DFT results

crystal, case, functional, remark, shortest O-La bond distance [Å], max. O-La bond distance [Å]
(0001)-oriented hexagonal La₂O₃ with a hydroxylated surface carrying 10.0 OH sites per nm², "surface O atom (bonded to 5 La; 3.2 Å below the adsorbate-free surface's top heavy atom) beside the adsorbed product of the step O-H* + O-Hf(C5H5)(NMe2)2* → (O)2Hf(C5H5)(NMe2)* + HNMe2 (earlier: HfCp(NMe2)3 binds at O-H and loses NMe2 as HNMe2), coverage 0.83 per nm²", r2SCAN+rVV10, "one of several forms of this termination; the surface is metastable, as it has a lower form; the product may have lower forms", 2.46, 3.07